First-principles data

VMnAl2 (F-43m)
functional: DFT (LDA)
computed band-gap energy: 0.3 eV

RbIn2TlSe4 (P-6m2), -2% biaxial strain in the (10-10) plane
functional: DFT-r2SCAN
remark: without LO-TO splitting
maximum zone-center phonon frequency (no LO-TO splitting): 210 1/cm

In3Sb2 (P-3m1)
functional: DFT-r2SCAN
near-Fermi-level density of states (DOS, window half-width ≈ 0.2 eV): 0.339 states/eV per atom
free-carrier plasma energy averaged over all directions: 4.207 eV
ωp (basal plane): 4.566 eV
c-axis unscreened plasma energy: 3.376 eV
ρ0λ averaged over transport directions: 23.04 10⁻¹⁶ Ω m²
bulk resistivity × MFP, basal plane: 19.86 10⁻¹⁶ Ω m²

ordered Mg0.5Hg0.5S (P3m1)
functional: PET-OMAD-S (machine-learned potential)
atomic volume: 24 A^3/atom

CaCsAs (P4/nmm)
functional: BEEF-vdW
bulk modulus K: 18 GPa

ordered AlAs0.4Sb0.6 (Imm2)
functional: DFT-HSE06
computed direct band gap: 1.576 eV

Li3NaCs2F6 (C2)
functional: DFT (LDA)
remark: doubtful
directional harmonic mean hole mass ⟨1/mh*⟩⁻¹: 1.695 m₀

Ba2PbSiSe6 (C2)
functional: AM05
E_f: -1.0 eV per atom